Simulation summary

Formula	System	Theory	Remark	Result
polar Pca2₁ phase of ZrO2 with 6.25 cat.% Ta and N on 3.12% of anion sites	cell and ions relaxed to zero stress, single Zr30Ta2O62N2 SQS cell, single-domain state, 1 along the long axis, 3 along P measured from the fluorite phase	HSE06	not checked against measurements	piezoelectric tensor component d33 -1.4 pm/V; piezoelectric tensor component d31 -5.5 pm/V; piezoelectric tensor component d32 -2.6 pm/V; piezoelectric tensor component d15 -5.0 pm/V; piezoelectric tensor component d24 7.7 pm/V; piezoelectric strain coefficient d33,f of a laterally clamped film, along c -3.53 pm/V
Pca2₁ ZrO2 with Y on 3.12% and V on 3.12% of the cation sites	cell and ions relaxed to zero stress, single Zr30YVO64 SQS cell, single-domain state, 1 along the long axis, 3 along P measured from the fluorite phase	r²SCAN	not checked against measurements	piezoelectric tensor component d33 -2.0 pm/V; piezoelectric tensor component d31 -6.3 pm/V; piezoelectric tensor component d32 -2.9 pm/V; piezoelectric tensor component d15 -6.8 pm/V; piezoelectric tensor component d24 9.5 pm/V; piezoelectric strain coefficient d33,f of a laterally clamped film, along c -4.42 pm/V
Se-doped wurtzite ZnO (4.17% anion substitution)	single-domain configuration, supercell of Zn48O46Se2, σ_ij = 0 for all components	LDA	the same calculation in r2SCAN+rVV10 missed its lab check	piezoelectric tensor component d33 11.3 pm/V; piezoelectric tensor component d31 -5.7 pm/V; piezoelectric tensor component d15 -13.7 pm/V; piezoelectric strain coefficient d33,f of a laterally clamped film, along c 5.59 pm/V
HfO2 (Pca2₁) doped with Te at 3.12% of the cation sublattice	cell and ions relaxed to zero stress, single Hf31TeO64 SQS cell, single-domain state, 1 along the long axis, 3 along P measured from the fluorite phase	r2SCAN+rVV10	not checked against measurements	piezoelectric tensor component d33 -1.7 pm/V; piezoelectric tensor component d31 -2.8 pm/V; piezoelectric tensor component d32 -1.7 pm/V; piezoelectric tensor component d15 -2.4 pm/V; piezoelectric tensor component d24 6.4 pm/V; piezoelectric strain coefficient d33,f of a laterally clamped film, along c -3.10 pm/V
wurtzite Al0.75Sc0.25N with B on 8.33% of the cation sites	stress-free, one quasi-random Al32Sc12B4N48 cell, single domain	PBEsol	the same calculation in r2SCAN+rVV10 missed its lab check	piezoelectric tensor component d33 17.8 pm/V; piezoelectric tensor component d31 -6.5 pm/V; piezoelectric tensor component d15 -2.8 pm/V; piezoelectric strain coefficient d33,f of a laterally clamped film, along c 10.81 pm/V
polar o-phase of ZrO2 (space group Pca2_1) doped with Ta at 12.5% of cation sites and charge-balanced by vacancies on 3.12% of cation sites	cell and ions relaxed to zero stress, single Zr27Ta4O64 SQS cell, single-domain state, 1 along the long axis, 3 along P measured from the fluorite phase	HSE06	not checked against measurements	piezoelectric tensor component d33 -3.2 pm/V; piezoelectric tensor component d31 -6.3 pm/V; piezoelectric tensor component d32 -2.1 pm/V; piezoelectric tensor component d15 -4.1 pm/V; piezoelectric tensor component d24 10.9 pm/V; piezoelectric strain coefficient d33,f of a laterally clamped film, along c -5.38 pm/V
P-doped wurtzite GaN (4.17% anion substitution)	single-domain configuration, supercell of Ga48P2N46, σ_ij = 0 for all components	r2SCAN+rVV10	this method missed its lab check	piezoelectric tensor component d33 2.6 pm/V; piezoelectric tensor component d31 -1.3 pm/V; piezoelectric tensor component d15 -3.0 pm/V; piezoelectric strain coefficient d33,f of a laterally clamped film, along c 1.95 pm/V
HfO2 in the polar orthorhombic Pca2_1 structure with La replacing 12.5% and Ge replacing 6.25% of the cations, charge-balanced by vacancies on 3.12% of the O sites	cell and ions relaxed to zero stress, single Hf26La4Ge2O62 SQS cell, single-domain state, 1 along the long axis, 3 along P measured from the fluorite phase	HSE06	not checked against measurements; the polar phase is strongly distorted; uncertain, as one strain is very soft	piezoelectric tensor component d33 -6.7 pm/V; piezoelectric tensor component d31 -10.9 pm/V; piezoelectric tensor component d32 6.8 pm/V; piezoelectric tensor component d15 -85.3 pm/V; piezoelectric tensor component d24 -7.8 pm/V